Simulation summary

## an extra He atom in amorphous Ti42Si8N50, in one cell, at the most stable site, with nearby atoms Ti 2.34, N 2.52, N 2.80 Å away, without zero-point energy
RPBE on rescaled r²SCAN geometries results
remark: not checked against measurements; a cell of the glass isn't fully settled; a most stable site has a host atom moved to another place, and a lower one may have been missed; a learned potential made the glass
insertion energy at the most favourable site per atom, with respect to He gas: 0.48 eV

## added oxygen atom in amorphous WN, one simulation cell, energetically preferred site, three W atoms at 1.96, 1.99 and 2.02 Å, ZPE neglected
PBEsol on rescaled r²SCAN geometries results
remark: not checked against measurements; a most stable site has a host atom moved to another place, and a lower one may have been missed; a learned potential made the glass
solution energy per atom at the most stable site relative to triplet O2 gas: -3.05 eV

## added nitrogen atom in amorphous Ru72B28, one cell, lowest-energy site, 5 × Ru at 1.95, 1.97, 1.98, 1.98, 2.49 Å, zero-point energy not included
PBEsol on rescaled r²SCAN geometries results
remark: not checked against measurements; a learned potential made the glass
E_sol (most stable site, per atom, vs. N2 gas): 0.07 eV

## added carbon atom in amorphous Mo2C, in a single cell, at the most stable site, nearest Mo atoms at 2.12, 2.13, 2.17, 2.19, 2.26, 2.34 Å, bare DFT energy without ZPE
RPBE on rescaled r²SCAN geometries results
remark: not checked against measurements; a most stable site has a host atom moved to another place, and a lower one may have been missed; a learned potential made the glass
ΔE_sol per atom at the most stable site, referenced to diamond: -0.30 eV